First-principles data

compound & space group & theory & result \\
\hline
HfPtGa & P6$_{3}$/mmc & r2SCAN & mean atomic volume 16.9 Å^3/atom \\
Mg$_{2}$P & P-3m1 & r2SCAN & mass density 1.91 g/cm^3; energy above the lowest-energy combination of other phases 161 meV atom⁻¹; cohesive energy (E$_{coh}$) 2.79 eV/atom \\
Ag2RuTaO6 & P21/c & r2SCAN & mass density 8.50 g/cm^3; energy above the lowest-energy combination of other phases 41 meV atom⁻¹; cohesive energy (E$_{coh}$) 5.18 eV/atom; total DOS at the Fermi energy 0.08 per eV per atom \\
La$_{2}$Rh$_{2}$Sn$_{3}$Ge & Amm2 & r2SCAN & mean atomic volume 23.8 Å^3/atom \\